1. V_O + 1H defect complex in a-InGaZnO$_{4}$ (270 K/ps quench), Fermi level at the conduction band minimum, against ½O2 and ½H2: HISS (remark: a learned potential made the glass; not checked against measurements; some of its traps are shallow in r2SCAN, and may ionise in a larger cell) σ(E$_{f}$) over sites, q = -1 0.68 eV